First-principles data

4-layer stack of H-MoTe2 in AbA CaC AbA BaB stacking, site order: bottom to top, uppercase = anion by DFT (LDA) (remark: not checked against measurements) → VBM relative to the vacuum level above -5.004 eV, E$_{CBM}$ w.r.t. the vacuum above the top surface -4.237 eV
Cu$_{2}$O(100) slab with 5.6 bridge-bonded OH per nm² (native Cu oxide model), reaction [C2H5O]* + HfCl4 → Cl* + [C2H5O]HfCl3 at a full inhibitor layer of ethanol (bound by EtOH + OH* → C2H5O* + H2O; 5.6 per nm²), supercell area 1.43 nm², p$_{gas}$ = 10 Pa by transition-state theory on rev-vdW-DF2//r2SCAN+rVV10 (remark: not checked against measurements; a higher saddle may lie on the way; an unconfirmed saddle; with estimated vibrations) → Arrhenius activation energy for reaction from the adsorbed state (250 °C) 0.97 eV, decadic logarithm of the rate coefficient in s⁻¹ for reaction out of the adsorbed state at 250 °C 3.2, log10 of the reactive sticking coefficient at 250 °C -11.5